DFT results

Within RPA@r2SCAN, MgSc2O (space group R-3m) is found to have a ΔH_f of -1.5 eV atom⁻¹.

Ta4N5 (space group I4/m) (-1% biaxial strain in the (100) plane) was studied in r²SCAN, where its average volume per atom equals 11 Å³/atom.

Sr2Os4GeP3 (space group Amm2) was studied in r²SCAN, where its average DOS within approximately ±0.2 eV of the Fermi level equals 0.377 states/eV per atom.

Within r²SCAN, Ru3Pt2PdNi6 (space group Pmm2) is found to have an average DOS within approximately ±0.4 eV of the Fermi level of 1.573 states/eV per atom.

LiAlSiGeO6 (space group P2) (-0.5% biaxial strain in the (010) plane) was studied in HSE, where its average volume per atom equals 14 Å³/atom.

Within MVS, CaCd (space group Fd-3m) is found to have a computed E_g of 0.0 eV.

Within r²SCAN, Cs4CdZnGe2 (space group C2/m) is found to have a computed direct gap E_g,dir of 0.589 eV.

BaMgAu (space group P-62m) (under uniaxial strain of +3% in the [11-20] direction) was studied in SevenNet-0 (machine-learned potential) (remark: doubtful: it relaxed to a cell whose proportions differ from the given one's by over 8%), where its average volume per atom equals 30 Å³/atom.